{"compound": "Al7Ti3", "space_group": "P-4m2", "method": "r2SCAN", "shear modulus of elasticity [GPa]": 89, "Young modulus [GPa]": 212}
{"compound": "Ca4SnGe", "space_group": "P21/m", "method": "r2SCAN", "shear modulus of elasticity [GPa]": 20, "Young modulus [GPa]": 51}